Calculated properties

Na4(SeO4)2·3H2O (Fdd2) was studied in r²SCAN, where its energy above hull equals 0.0 meV/atom, its cohesive energy equals 3.69 eV/atom and its density equals 2.81 g/cm³.